r2SCAN+rVV10 predicts that a single Au adatom on freestanding graphene with one C vacancy, lattice expanded 4% in both in-plane directions (transition-state structure for through-plane migration across the sheet) has an atom–sheet distance, measured from the sheet's mid-plane of 0.00 Å, a Bader partial charge of gold of 0.43 e, a Hirshfeld spin moment of Au of 0.17 Bohr magnetons, a M_tot of 1 Bohr magnetons, a shortest Au–C interatomic distance of 1.88 Å and a deformation energy, E_def, of the 2D sheet of 1.56 eV.
HSE06 ΔSCF on r2SCAN+rVV10 geometries predicts that a surface Si atom (bonded to 3 Si, and to F of the adsorbate; 0.5 Å below the adsorbate-free surface's top heavy atom) beside intact adsorbed SiMe3F on pristine p(2×2)-reconstructed Si(100) with buckled dimers (coverage 0.85 × 10¹⁴ cm⁻²) (remark: its lab check passed, but had no case like this; at best metastable, as a reacted form is lower) has a Si 2p3/2 binding energy (referenced to the vacuum level of the adsorbate-free surface, calibrated to one measured line) of 105.43 eV and a Si 2p3/2 CLS relative to the substrate component of 1.13 eV.
CCSD(T)//ωB97X-D3(BJ) gives the loss of OH from C(OH)2 to give C(OH) in the gas phase (remark: not checked against measurements) a bond strength (BDE, 0 K) of 4.64 eV.
HSE06 + Boltzmann transport with a constant relaxation time predicts that Ni3Sn [No. 59] (r²SCAN meta-GGA geometry, axes labelled b, c, a from longest to shortest) (remark: the same calculation in r2SCAN missed its lab check on Hall coefficients for a constant mean free path; the mean Hall coefficient's sign depends on the scattering that is assumed) has an ordinary R_H at 295 K (H ∥ a, low-field limit, negative if electron-like) of 0.269 ×10⁻¹⁰ m³/C, an ordinary R_H at 295 K (H ∥ b, low-field limit, negative if electron-like) of -0.197 ×10⁻¹⁰ m³/C, a weak-field ordinary Hall constant at 295 K for a c-axis field (positive if hole-like) of 0.288 ×10⁻¹⁰ m³/C and a direction-averaged ordinary low-field Hall coefficient R_H at 295 K (negative for electrons) of 0.120 ×10⁻¹⁰ m³/C.